pristine α-Al2O3(0001), surface O atom (bonded to 2 Al, and to Si of the adsorbate; 0.1 Å above the adsorbate-free surface's top heavy atom) beside reacted SiH2Cl2 (split into SiH2 (on O) and 2 × Cl (on Al)), coverage 0.73 per nm² by HSE06 ΔSCF on r2SCAN+rVV10 geometries (remark: its lab check passed, but had no case like this; other products may be lower) -> O 1s XPS binding energy referred to the vacuum level of the surface before adsorption and calibrated to a single measured peak 536.48 eV, O 1s BE shift from the substrate signal 1.24 eV
hydroxylated monoclinic HfO2(-111), with 2.3 terminal OH and 2.3 bridging OH per nm², surface O atom (bonded to Hf, and to Si of the adsorbate; accepting an H bond from O; level with the adsorbate-free surface's top heavy atom) beside the adsorbed product of the step O-H* + Si(OEt)4 → O-Si(OEt)3* + EtOH, coverage 0.76 per nm² by PBEsol ΔSCF on r2SCAN+rVV10 geometries (remark: its lab check passed, but had no case like this; the product may have lower forms) -> O 1s XPS binding energy referred to the vacuum level of the surface before adsorption and calibrated to a single measured peak 535.29 eV, O 1s BE shift from the substrate signal -0.05 eV
a-SiO2 (4.1 OH/nm²), O atom (in Cl2HOSi; bonded to H and Si; donating an H bond to O) of the adsorbed product of the step O-SiCl3* + H2O → O-SiCl2(OH)* + HCl (earlier: SiCl4 binds at O-H and loses Cl as HCl), coverage 0.69 per nm² by PBEsol ΔSCF on r2SCAN+rVV10 geometries (remark: its lab check passed, but had no case like this; one small patch, and a learned potential made the glass; the surface is metastable, as it has a lower form; the product may have lower forms) -> O 1s XPS binding energy referred to the vacuum level of the surface before adsorption and calibrated to a single measured peak 538.25 eV, O 1s BE shift from the substrate signal 0.09 eV
InGaZnO4 (amorphous, bare surface), surface O atom (bonded to Ga and 2 In; 2.9 Å below the adsorbate-free surface's top heavy atom) beside reacted (3-dimethylaminopropyl)dimethylindium (split into C6H15InN (on O) and CH3 (on In)), coverage 0.86 per nm² by PBEsol ΔSCF on r2SCAN+rVV10 geometries (remark: its lab check passed, but had no case like this; one small patch, and a learned potential made the glass; other products may be lower) -> O 1s XPS binding energy referred to the vacuum level of the surface before adsorption and calibrated to a single measured peak 535.88 eV, O 1s BE shift from the substrate signal -0.21 eV